Simulation summary

Mo3 O12 W1 (Cm) by GLLB-SC => computed minimum direct band gap 3.316 eV
Hf3PtS8 (P-3m1) by PET-MAD-S 1.6+D3(BJ) (machine-learned potential) => lowest optical-branch frequency at the BZ center (negative for an imaginary mode) 16.71 1/cm
Co8 Ru1 (I4/mmm) by DFT-PBEsol => density of states N(E) averaged over approximately E_F ± 0.2 eV 1.513 states/eV per atom, spin polarization around the Fermi energy -27.82 %, largest local magnetic moment (spin contribution) 1.540 μB
I2 La2 Pb1 (R3̄m), +0.5% equibiaxial strain in (001) by rev-vdW-DF2 => energy at which optical absorption first reaches 10 per micrometre 0.570 eV, reflectance at 589 nm 28.28 %, real part of the complex refractive index at 589 nm 2.482, imaginary part of the refractive index at 589 nm 1.311, real part of the complex refractive index at 193 nm 1.059, imaginary part of the refractive index at 193 nm 1.812